Within DFT-PBEsol, K$_{2}$WCl$_{6}$ (potassium hexachlorotungstate(IV)) [Fm-3m] is found to have a density of states N(E) averaged over approximately E$_{F}$ ± 0.2 eV of 1.084 states/eV per atom, a polycrystalline shear modulus in the Voigt-Reuss-Hill approximation of 8.47 GPa, a Young's modulus (Voigt–Reuss–Hill average) of 21.84 GPa, a C$_{11}$ of 25.14 GPa, a C$_{12}$ of 13.37 GPa and a C$_{44}$ of 10.80 GPa.
Within DFT-r2SCAN, nickeline (nickel arsenide) (+1.5% uniaxial strain along [0001]) is found to have a density of states N(E) averaged over approximately E$_{F}$ ± 0.2 eV of 0.455 states/eV per atom, a mean Fermi velocity ⟨v$_{F}$⟩ of 6.567 10⁵ m/s, an isotropically averaged Drude plasma energy of 6.734 eV, an intraband plasma frequency ω$_{p}$ (E ∥ ab) of 6.620 eV, a c-axis unscreened plasma energy of 6.957 eV and a direction-averaged ρλ of 8.405 10⁻¹⁶ Ω m².